DFT results

We ran MACE-MPA-0 (machine-learned potential) on Sc3In2AlN6 (P2/m) and found that its heat of formation is -1.0 eV/atom.

When a vanadium atom occupying a calcium lattice site in orthorhombic Ca₂SnO₄ (#55) (1/8 substitution) is calculated with HSE, the substitution energy is 1.8 eV.

We ran GGA-PBEsol on a platinum atom occupying a vanadium lattice site in tetragonal scheelite BiVO₄ (1/4 substitution) and found that its substitution energy is 9.6 eV.

When a slab cut parallel to the (110) plane of MnFe₂PdNi₂ (about 7 Å thick, orientation given in the ordered crystal's axes, with platinum in place of the outermost manganese) is calculated with HSE, the calculated bandgap energy is 0.0 eV.